Computed values

1. TiTe (space group I41md): DFT (r2SCAN) dNN(Ti–Te) 2.79 Å